Simulation summary

Compound; Symmetry; Case; Method; Remark; Result
monoclinic Cs2Al2P2S; C2/m; (0 1 0) facet, film thickness 4.0 Å; DFT-HSE06; -; calculated band gap 2.35 eV
tetragonal V2Pd3; I4/mmm; -; DFT-r2SCAN; -; "lattice constant a 2.694 Å; lattice constant c 19.40 Å"
cubic VCrFeGa; F-43m; lithium replacing gallium, on 1 of 8 sublattice sites; DFT-PBEsol; doubtful; "density of states within about 0.4 eV of the Fermi level 0.696 states/eV per atom; spin polarisation near the Fermi level -67.81 %; net spin moment of the cell 17.53 μB; largest spin moment on one atom 1.831 μB"
WMo8; I4/mmm; neutral C interstitial, 27-atom cell, W-rich; DFT-HSE06; doubtful: it includes the strain energy of another functional's geometry; defect formation energy 1.65 eV
Ta3WIr4; Pmmm; Pd substituting for Ir (next to 4 Ir, 6 Ta and 2 W), 1 in 16; DFT-HSE06; -; density of states within about 0.4 eV of the Fermi level 0.465 states/eV per atom
cubic Ba2MgMoO6; Fm-3m; zinc replacing magnesium, on 1 of 4 sublattice sites; DFT-HSE06; doubtful: it includes the strain energy of another functional's geometry; substitution energy 2.94 eV
orthorhombic K4Au4SeS7; Imm2; -; DFT-HSE06; -; energy of formation -0.60 eV/atom
monoclinic HgZn4S2Te3; Cm; (0 1 0) facet, film thickness 4.1 Å; vdW-DF3-opt1; -; calculated smallest direct gap 2.146 eV
tetragonal CaMnNiP2; I-4m2; neutral missing calcium atom, 25-atom simulation cell; DFT-PBEsol; -; density of states within about 0.4 eV of the Fermi level 0.613 states/eV per atom
tetragonal tantalum phosphide (TaP); I41md; manganese replacing tantalum, on 1 of 18 sublattice sites; DFT-r2SCAN; -; "lattice constant a 3.319 Å; lattice constant c 11.41 Å; mean distance from the doped site to its 6 nearest neighbours 2.524 Å; change in volume per atom -0.320 %"
InBiSe2; R3m; -; DFT-r2SCAN; -; "lattice constant a 4.190 Å; lattice constant c 23.88 Å"
orthorhombic DyMoB4; Pbam; (0 1 0) facet, film thickness 11.6 Å; PET-OMat-S (machine-learned potential); -; surface energy 2.46 J/m2
Ba3Sr2Pt; -; (100) thin film, thickness t ≈ 9 Å (ordered-cell indices), La substitution at the outermost Ba sites; DFT-HSE06; -; calculated band gap 0.00 eV
orthorhombic Ca2Pd3; Cmce; (1 1 0) facet, film thickness 9.4 Å; DFT-r2SCAN; -; surface energy 1.19 J/m2
Ni5Si; P-62m; Ag substituting for Ni (next to 9 Ni and 3 Si), 1 in 30; PBEsol+DMFT; -; "largest lasting moment of a d shell in the paramagnet 0.164 μB; largest instantaneous moment of a d shell 1.016 μB"
orthorhombic Ti3ZnO; Cmcm; neutral missing zinc atom, 30-atom simulation cell; AM05; -; density of states within about 0.4 eV of the Fermi level 0.810 states/eV per atom
tetragonal Y4AuAg3; P4/mmm; neutral yttrium-on-gold antisite, 32-atom simulation cell; DFT-r2SCAN; -; "mean outward shift of the defect site's first shell of neighbours 0.158 Å; largest shift of a host atom 0.260 Å"
orthorhombic NbRhPt3; Cmcm; (0 0 1) facet, film thickness 3.9 Å; DFT-PBEsol; -; work function 5.20 eV
trigonal Si5C3; P3m1; (11-20) facet, film thickness 7.9 Å; DFT-PBEsol; -; density of states within about 0.2 eV of the Fermi level 0.223 states/eV per atom
rhombohedral TaMoN; R3m; (11-20) facet, film thickness 7.4 Å; r2SCAN+SOC; -; density of states within about 0.2 eV of the Fermi level 0.563 states/eV per atom
monoclinic In4AlP3As2; Cm; selenium replacing arsenic, on 1 of 6 sublattice sites; HLE17; -; "calculated widest gap near the Fermi level 0.657 eV; calculated gap between filled and empty levels 0.000 eV"
tetragonal LaZrGe; P4/nmm; neutral native zirconium interstitial, pure-element reservoirs, 24-atom supercell; vdW-DF3-opt2; doubtful: it includes the strain energy of another functional's geometry; defect formation energy 1.97 eV
tetragonal Y5NiSe4; I4/m; (1 1 0) facet, film thickness 12.6 Å; DFT-HSE06; doubtful: it includes the strain energy of another functional's geometry; surface energy 0.69 J/m2
orthorhombic CrAl2; Cmcm; gallium replacing aluminum (next to 8 Al and 6 Cr), on 1 of 32 sublattice sites; DFT-r2SCAN; -; "density of states within about 0.4 eV of the Fermi level 0.318 states/eV per atom; net spin moment of the cell 0.058 μB; largest spin moment on one atom 2.429 μB"